Computed values

the Zr5CrSb2(110) surface (space group I4/mcm, No. 140) was studied in r²SCAN, where its γ_surf equals 1.3 J/m². the Ti4SiN3(10-10) surface (space group P63/mmc, No. 194) was studied in r²SCAN, where its γ_surf equals 1.6 J/m². LiErS2 (space group R-3m) was studied in r²SCAN, where its K_0 equals 53 GPa. LN-type ZnSnO3 was studied in r²SCAN, where its lattice thermal conductivity along the most conductive direction at 300 K (BTE, r2SCAN) equals 8.74 W/m·K. ScHfGaGe3 (space group Amm2, No. 38) was studied in r²SCAN, for the best-conducting or the mean polarisation (remark: above a zero of ε1 at 2.09 eV that is too damped to count), where its lowest plasmon energy for the electric field along the most conductive direction or averaged over directions equals 17.15 eV. the elpasolite Cs2NaBiCl6(111) surface was studied in r²SCAN+rVV10, where its γ_surf equals 0.3 J/m². Be2SnSiP4 (space group I-4, No. 82) was studied in r²SCAN, where its D_calc equals 3.28 g/cc, its decomposition energy ΔE_d (compound minus competing phases) equals 18 meV atom⁻¹ and its cohesive energy equals 3.99 eV per atom. Within HSE06, CaMg2Bi2 (space group P-3m1) is found to have a heat of formation of -0.7 eV per atom. Ga2Al4O9 (space group P-3c1, No. 165) was studied in r²SCAN, where its calculated electronic band gap equals 5.6 eV. Within r²SCAN, Ga2Si2O7 (space group P21/c, No. 14) is found to have a heat of formation of -2.6 eV per atom. CuMnGaS3 (space group Cm, No. 8) was studied in r²SCAN, where its K_0 equals 75 GPa. Within AMSET without the carriers' screening of phonons (r²SCAN's bands fitted to HSE06's, with spin-orbit coupling), ZnAlSbTe (space group R3m) is found to have a relative contribution of polar optical phonons to hole scattering in the pure crystal at 600 K of 88 %, a best-to-worst-axis S²σ ratio at 600 K from AMSET, at the hole concentration that maximises the best-axis S²σ of 1.3, a p-type PF_max (AMSET, best axis, 600 K) of 19.9 μW/(cm K²), an AMSET electrical conductivity at 600 K for a hole concentration of 10¹⁹ cm⁻³ of 78 S/cm and an AMSET-calculated mobility at 600 K for a hole concentration of 10¹⁹ cm⁻³ of 48 cm2/V·s. Ag2Se (space group Pnma, No. 62) was studied in HSE06, where its magnetic moment equals 0.0 μB/atom. Within r²SCAN, the YPd2Ge(110) surface (space group Pnma, No. 62) is found to have a workfunction of 4.1 eV. CuPO4 (space group C2/c) was studied in r²SCAN+U, where its heat of formation equals -1.6 eV per atom. Within r²SCAN, MgAl2GeN4 (space group Pmn21, No. 31) is found to have a m*_DOS,e of 0.29 mₑ, a valence-band DOS effective mass of 1.89 mₑ, a smallest vertical gap to the next band up among states near the conduction band edge of 1.88 eV, an electron effective mass in the lightest direction of 0.29 mₑ, an electron effective mass in the heaviest direction of 0.31 mₑ and a splitting between the spin-up and spin-down conduction band minima of 0.00 eV.